Ag5Zr (Cmmm) / HSE06 / min. optical phonon freq. at Γ (imag. as negative) 78.36 cm^-1
TiRh2 (Cmmm) / r²SCAN / min. optical phonon freq. at Γ (imag. as negative) 96.93 cm^-1
CuAu-ordered CuInS2 (P-4m2), +3% biaxial strain in the (100) plane, other dimensions held / MACE-MPA-0 (machine-learned potential) / min. optical phonon freq. at Γ (imag. as negative) 65.89 cm^-1
cuprite Cu2O / LDA / min. optical phonon freq. at Γ (imag. as negative) 57.82 cm^-1
CoNi5 (P-6m2) / PET-OMat-S (machine-learned potential) / min. optical phonon freq. at Γ (imag. as negative) 67.97 cm^-1
Au2GeTe4Zn (I-42m) / PET-MAD-S 1.6 (machine-learned potential) / min. optical phonon freq. at Γ (imag. as negative) 27.97 cm^-1
AuNiTi2 (P4mm), +2.4% biaxial strain in the (100) plane, other dimensions held / PBEsol / min. optical phonon freq. at Γ (imag. as negative) 114.5 cm^-1
BaOBr (C2/m) / r2SCAN+D3(BJ) / min. optical phonon freq. at Γ (imag. as negative) 57.58 cm^-1
PtS2Cl2 (C2/m) / PET-MAD-S 1.6+D3(BJ) (machine-learned potential) / min. optical phonon freq. at Γ (imag. as negative) 96.56 cm^-1
Pt3Zn (I4/mmm) / PET-OMAD-S (machine-learned potential) / min. optical phonon freq. at Γ (imag. as negative) 88.22 cm^-1
O4Rb2SbTl (Imm2) / PBEsol / min. optical phonon freq. at Γ (imag. as negative) -64.94 cm^-1 / direction-averaged optical dielectric constant 3.677 / orientationally averaged refractive index in the long-wavelength limit 1.917
Be5HgS3Se3 (P3m1) / PBEsol / min. optical phonon freq. at Γ (imag. as negative) 28.10 cm^-1 / direction-averaged optical dielectric constant 6.466 / orientationally averaged refractive index in the long-wavelength limit 2.543